First-principles data

trigonal Ti2NbC3 [P-3m1] by PBEsol → electronic density of states near the Fermi level (within about 0.4 eV) 0.271 states/eV per atom
hexagonal ZrHfCGe [P-6m2], Nb_Zr, 1 in 8 by r2SCAN → electronic density of states near the Fermi level (within about 0.4 eV) 0.365 states/eV per atom
tetragonal PdTa [P4/nmm], W_Pd, 6.25% W by r2SCAN+SOC → electronic density of states near the Fermi level (within about 0.4 eV) 0.563 states/eV per atom
cubic AlPtNb6 [Pm-3] by r2SCAN-L → electronic density of states near the Fermi level (within about 0.4 eV) 1.185 states/eV per atom
monoclinic RhCu2Se4 [P2/m], Br_Se (next to 2 Cu and 2 Rh), 1 in 16 by PBEsol → electronic density of states near the Fermi level (within about 0.4 eV) 0.392 states/eV per atom
trigonal Pd4Se7S [P3m1] by HSE06+D3(BJ) → electronic density of states near the Fermi level (within about 0.4 eV) 0.284 states/eV per atom
triclinic Ga5Al3P4As4 [P-1] by HISS+SOC → electronic density of states near the Fermi level (within about 0.4 eV) 0.246 states/eV per atom
rhombohedral SnGe4Si9 [R3m] by PBEsol → electronic density of states near the Fermi level (within about 0.4 eV) 0.100 states/eV per atom
Sr5Ga5Bi [P-6m2], neutral Bi-on-Ga antisite (12-fold site), 33-atom cell by r2SCAN → electronic density of states near the Fermi level (within about 0.4 eV) 0.359 states/eV per atom
rhombohedral Bi, Ag_Bi, 1 in 32 by AM05 → electronic density of states near the Fermi level (within about 0.4 eV) 0.318 states/eV per atom
rhombohedral IrSr3LiO6 [R-3c], Na_Sr, 1 in 12 by PBEsol → electronic density of states near the Fermi level (within about 0.4 eV) 0.379 states/eV per atom, spin polarization near E_F -42.76 %, total spin magnetic moment of the cell 8.976 μB, largest single-site spin moment (m_max) 0.998 μB
BaAg6P2 [P4/mmm], La substituting for Ba, 1 in 4 by PBEsol → electronic density of states near the Fermi level (within about 0.4 eV) 0.329 states/eV per atom
hexagonal Zr3HfN4 [P-6m2], Hf_Zr^{0} (site 2 of 2), 32-atom cell by LDA → electronic density of states near the Fermi level (within about 0.4 eV) 0.265 states/eV per atom
orthorhombic AlLa [Cmcm] by vdW-DF3-opt1 → electronic density of states near the Fermi level (within about 0.4 eV) 0.709 states/eV per atom
tetragonal Al2ZnPtCa [I4mm], Au_Zn, 1 in 9 by r2SCAN → electronic density of states near the Fermi level (within about 0.4 eV) 0.459 states/eV per atom
tetragonal Mo2LaSi2C [P4/mmm] by BLYP → electronic density of states near the Fermi level (within about 0.4 eV) 0.536 states/eV per atom
orthorhombic Ag2GeSbS4 [Pmn21] by r2SCAN → electronic density of states near the Fermi level (within about 0.4 eV) 0.113 states/eV per atom
trigonal Sn2Al3RhY3 [P31m], Y_i^{0}, 27-atom cell by HSE06 (remark: doubtful: a label or description may not fit the structure that was computed) → electronic density of states near the Fermi level (within about 0.4 eV) 0.367 states/eV per atom
rhombohedral Y8As4P3S [R-3m] by r2SCAN → electronic density of states near the Fermi level (within about 0.4 eV) 0.162 states/eV per atom
monoclinic Nb2MgC [Cm] by r2SCAN+SOC (remark: doubtful: the average over energy may be far from the value at the Fermi level itself, and can even change the other way) → electronic density of states near the Fermi level (within about 0.4 eV) 0.549 states/eV per atom
NbW3Se7Te [P3m1], S substituting for Se (site 4 of 7), 1 in 21 by r2SCAN+D3(BJ) → electronic density of states near the Fermi level (within about 0.4 eV) 0.265 states/eV per atom
L12 NbRu3 [Pm-3m], Co substituting for Ru, 8.33% Co by r2SCAN → electronic density of states near the Fermi level (within about 0.4 eV) 1.059 states/eV per atom
tetragonal Pt14HfMg [P4/mmm], Hf_Pt^{0} (site 1 of 5), 32-atom cell by PBEsol → electronic density of states near the Fermi level (within about 0.4 eV) 0.968 states/eV per atom
orthorhombic CoRh4Fe [Pmmm], V_Rh^{0} (next to 4 Co and 8 Rh), 48-atom cell by PBEsol (remark: doubtful) → electronic density of states near the Fermi level (within about 0.4 eV) 1.345 states/eV per atom, spin polarization near E_F -2.74 %, total spin magnetic moment of the cell 14.92 μB, largest single-site spin moment (m_max) 2.492 μB